First-principles data

tetragonal cesium thallium vanadium selenide Cs2TlVSe4(100) surface (space group I-42m), thickness t = 4.2 Å | HSE06 | specific surface energy: 0.17 J/m2
orthorhombic titanium iron arsenide Ti4Fe2As3(010) surface (space group Amm2), thickness t = 22.1 Å | r2SCAN (remark: doubtful) | specific surface energy: 1.71 J/m2